Simulation summary

Mn (space group I-43m), Ga substituting for Mn (site 4 of 4), 1 in 29 by DFT (PBEsol) (remark: doubtful: the cells may be in different spin or electronic states, so their differences needn't come from the stated change) → mean density of states in a window of roughly ±0.4 eV centred on EF 1.226 states/eV per atom, spin polarization near the Fermi level 2.44 %, total magnetization of the cell 2.194 Bohr magnetons, maximum atom-resolved spin moment 2.166 Bohr magnetons
hexagonal NiHfMg (space group P-62m) by r2SCAN meta-GGA → volume 16.8 Å^3/atom
monoclinic WGdO4Cl (space group C2/m), Se at the Cl position, on 1 of 4 sublattice sites by HSE06 hybrid DFT → theoretical HOMO-LUMO energy gap ΔEHL 1.710 eV, total magnetization of the cell 29 Bohr magnetons, maximum atom-resolved spin moment 6.950 Bohr magnetons
trigonal ordered GaP0.5Sb0.5 (11-20) surface (space group P3m1), slab thickness = 4.1 Å by DFT-LDA (remark: doubtful: it includes the strain energy of another functional's geometry) → surface formation energy 0.51 J/m²
SnSi6C2Ge5 (space group P1), neutral C vacancy (next to 3 Si and 1 Sn), 28-atom cell by HSE06 hybrid DFT → mean density of states in a window of roughly ±0.4 eV centred on EF 0.151 states/eV per atom
ZnO (space group F-43m), Ni substituting for Zn, 1 in 27 by DFT (PBEsol) → energy of substitution 2.48 eV
orthorhombic PtRuNb14 (space group Cmmm), neutral missing Nb atom (site 6 of 6), simulation box of 32 atoms by DFT (PBEsol) → mean density of states in a window of roughly ±0.4 eV centred on EF 0.970 states/eV per atom
AlGeO3 (space group P-31m), (11-20) surface, 9.7 Å film by mTASK → E_vac − E_CBM 3.95 eV
trigonal InMgCa (space group P31m), neutral antisite Ca on the Mg sublattice, simulation box of 27 atoms by r2SCAN meta-GGA → mean density of states in a window of roughly ±0.4 eV centred on EF 0.552 states/eV per atom
MgTaIr2 (space group P4/mmm) by DFT-LDA → mean density of states in a window of roughly ±0.2 eV centred on EF 0.584 states/eV per atom, mean Fermi speed 5.593 10⁵ m/s
4Hb-TaSe2 (space group P63/mmc), In substituting for Ta (site 1 of 2), 1 in 16 by r²SCAN+D3(BJ) (remark: doubtful: the cells may differ in a second way, such as a distortion that only some of them made, so their differences needn't come from the stated change) → energy of substitution 2.00 eV
tetragonal Al8Au4Ca (space group I4/mmm) by DFT (PBEsol) → volume 17.3 Å^3/atom
rhombohedral AlAuSr2 (11-20) surface (space group R3m), slab thickness = 6.7 Å by HSE06 hybrid DFT → mean density of states in a window of roughly ±0.2 eV centred on EF 0.701 states/eV per atom
Hf2FeCu (space group Fm-3m) by r2SCAN meta-GGA → unit-cell edge length a 6.381 Å
monoclinic ordered Hf0.25Zr0.5Ti0.25S2 (space group P2), 2D form, 1 monolayer by DFT-LDA → E_vac − E_CBM 5.75 eV
monoclinic Zn9Mg2Sr (space group C2/m) by r²SCAN+rVV10 → mean density of states in a window of roughly ±0.4 eV centred on EF 0.276 states/eV per atom
cubic Nb3Te (space group Pm-3n), Sc at the Nb position, on 1 of 24 sublattice sites by SevenNet-l3i5 (machine-learned potential) → energy of substitution -0.40 eV
Mn3Rh, (111) film, about 8 Å thick by r2SCAN meta-GGA → WF 5.01 eV
tetragonal PuSbTe (100) surface (space group P4/nmm), slab thickness = 6.4 Å by PET-OMat-S (machine-learned potential) → surface formation energy 0.82 J/m²
NbV3Cu8 (space group C2/m) by DFT (PBEsol) (remark: doubtful: it relaxed to a cell whose proportions differ from the given one's by over 8%) → formation enthalpy 0.11 eV per atom
rhombohedral LaOH (11-20) surface (space group R-3m), slab thickness = 10.0 Å by HSE06 hybrid DFT → theoretical minimum direct band gap 3.769 eV
Ir2Rh3Pt2 (space group C2/m) by r2SCAN meta-GGA → theoretical band gap 0.00 eV
tetragonal Ga3VNb4 (101) surface (space group I4/mcm), slab thickness = 8.9 Å by BEEF-vdW → mean density of states in a window of roughly ±0.2 eV centred on EF 0.983 states/eV per atom
orthorhombic ordered Ga0.75Al0.25P0.5Sb0.5 (space group Cmm2), B at the Ga position (site 2 of 2), on 1 of 12 sublattice sites by PET-OMat-S (machine-learned potential) → energy of substitution 1.49 eV
triclinic C3NH5Br (space group P-1), 2D form, 1 monolayer by HSE06+D3 → theoretical band gap 5.00 eV
trigonal Ga2PtMg6 (space group P31m), Pb at the Mg position (13-fold site), on 1 of 36 sublattice sites by HSE12 → mean density of states in a window of roughly ±0.4 eV centred on EF 0.292 states/eV per atom
FeB-type TiSi (space group Pnma), (110) surface, 7.9 Å film by DFT (PBEsol) → WF 4.09 eV
La2InGa (space group P4/mmm), (110) surface, 10.7 Å film by optB88-vdW → mean density of states in a window of roughly ±0.2 eV centred on EF 0.906 states/eV per atom
tetragonal Mn4CrNb5 (space group P4/mmm) by DFT (PBEsol) → bulk elastic modulus 234 GPa
orthorhombic Zr3SiN (100) surface (space group Cmcm), slab thickness = 6.9 Å by DFT (PBEsol) → mean density of states in a window of roughly ±0.2 eV centred on EF 0.926 states/eV per atom
monoclinic CdSbO2F (space group P21/m), 2D form, 2L by r²SCAN+D3(BJ) → cleavage energy 1.26 J/m²
tetragonal La2MgCa (110) surface (space group P4mm), slab thickness = 13.0 Å by HSE06 hybrid DFT → theoretical band gap 0.00 eV